Computed values

Calculations on Nb solute in orthorhombic ZrSi₂ (zirconium disilicide) (space group Cmcm) (rich limits set by the pure elements or spontaneous vacancies, ignoring other compounds) with PBEsol on r2SCAN geometries (remark: the same calculation in r2SCAN missed its lab check) yield an equilibrium activation energy of diffusion by Zr vacancies, from its most stable site (Zr-rich) of 9.42 eV and an equilibrium activation energy of diffusion by Zr vacancies, from its most stable site (Si-rich) of 6.69 eV.